Calculated properties

| compound | case | functional | remark | result |
|---|---|---|---|---|
| a CuInP2S6-type monolayer of AgLaP2Se6 | in a form with no polar shift, on its own relaxed lattice | GGA-PBEsol | not checked against measurements | total-energy difference E_tot − E_tot(polar) 205.86 meV per 10-atom cell |
| 2H-WS₂ | tantalum-on-tungsten substitution | HSE06 hybrid DFT | spin-orbit coupling matters here, and is left out; may be too deep; less sure for a partly filled d or f shell; this method missed its lab check | acceptor ionization energy (0/-1) 0.11 eV |
| amorphous In-Zn-O with In:Zn = 5:1 | O atom (bonded to 3 In; 3.91 Å from the defect) at an O vacancy holding one H (charge +1; as H on metal; the missing O was bonded to 3 In; nearest metals In at 2.1 Å, In at 2.3 Å, In at 2.4 Å, Zn at 3.1 Å and In at 3.8 Å) | r2SCAN meta-GGA | not checked against measurements; a learned potential made the glass; without the cell's charged background, about 0.2 eV higher per unit of positive charge; with the core hole its sign may differ | initial-state O 1s binding energy relative to the average for oxygen in the defect-free film 0.28 eV; initial-state chemical shift of the O 1s XPS binding energy from the same atom's defect-free value 0.11 eV |
| initially bare ZrN(100), after adsorbing 7.2 S per nm² | reaction H2S(g) → S(surface) + H2(g), 0.84 nm² cell | r2SCAN+rVV10 | not checked against measurements; a rebuilt layer, which a real surface needn't reach; the slab may be too thin | average reaction energy from zero to this coverage -1.79 eV |
| gaseous Mg(O2CH)2 | name: bis(formato)magnesium | G0W0@ωB97X-D3(BJ)//ωB97X-D3(BJ) | not checked against measurements | ionisation energy of occupied level 2, counted from the highest, degenerate levels grouped 12.4 eV; ionisation energy of occupied level 3, counted from the highest, degenerate levels grouped 13.1 eV; ionisation energy of occupied level 4, counted from the highest, degenerate levels grouped 15.8 eV; ionisation energy of occupied level 5, counted from the highest, degenerate levels grouped 16.6 eV; ionisation energy of occupied level 6, counted from the highest, degenerate levels grouped 17.5 eV; ionisation energy of occupied level 7, counted from the highest, degenerate levels grouped 20.8 eV |
| amorphous phase of In-Ga-Zn-O with 1:4:1 cation stoichiometry | Zn atom (bonded to 3 O at 1.91 to 1.93 Å), defect-free, melt-quenched sample 4 | HSE06 on r2SCAN geometries | such values missed their lab check; a learned potential made the glass | ⁶⁷Zn quadrupolar coupling constant C_Q 48.0 MHz |
| Cl transfer to the surface (WO₂Cl* → WO₂* + Cl*) on the Si-terminated (112) slab of tetragonal WSi₂ with a preadsorbed O layer of 12.9 atoms nm⁻² | surface cell area 1.24 nm² | rev-vdW-DF2 | the saddle has no imaginary mode on a rigid slab; the surface itself rearranges; the layer rearranges into a higher form than its reference, and a lower one may exist; may include a further rebuilding of the surface | TS W···Cl distance (bond cleavage) 2.64 Å; net Bader charge on the adsorbate in the activated complex -2.20 e; ΔZPE‡ (forward) -0.01 eV |
| CNH₂(a) → CNH(a) + H(a) on the Al-terminated (100) face of NiAl | - | optB88-vdW//rev-vdW-DF2 | not checked against measurements | reaction energy relative to isolated adsorbed species, without coadsorbate interactions -1.09 eV |